First-principles data

Task: estimate the LAK on r²SCAN geometries result for a Ga atom (bonded to 4 O; to 5 O without the defect; 2.39 Å from the defect) at an O vacancy (charge 0; the missing O was bonded to 2 In, 1 Ga and 1 Zn; nearest metals In at 2.1 Å, Zn at 2.2 Å, In at 2.3 Å, Ga at 2.4 Å and Zn at 3.3 Å) in amorphous InGaZnO4 (remark: such values missed their lab check; a learned potential made the glass).
Answer: quadrupole coupling C_Q of ⁷¹Ga 38.0 MHz